First-principles data

NbCu3Zn2 intermetallic (P4/mmm, no. 123)
functional: r²SCAN
unscreened Drude plasma energy: 6.61 eV
unscreened plasma energy (minimum over polarisation directions): 4.75 eV
energy of the lowest plasmon mode: 14.13 eV
plasmonic quality factor −ε1/ε2 at 633 nm: 1.1
solar absorptivity of the opaque material: 29 %
visible light transmittance of a 10 nm film: 42 %